DFT results

Calculations on K$_2$MgPbO$_4$ (No. 216) with mBJ yield a calculated lowest direct band-gap energy E$_{dir}$ of 3.143 eV.

With PET-MAD-S 1.6 (machine-learned potential), we obtain for HgGeO3 (R32) (-3% biaxial strain in the (0001) plane) an atomic volume of 11.3 Å^3/atom.

Calculations on HfZr$_3$O$_8$ (No. 38) with PBE (remark: doubtful: it includes the strain energy of another functional's geometry) yield a formation energy per atom of -3.44 eV atom⁻¹.

Calculations on Sn$_4$Ge$_3$Si$_3$ (No. 44) (-1.5% uniaxial strain along [001]) with PET-OMAD-S (machine-learned potential) yield an atomic volume of 26.2 Å^3/atom.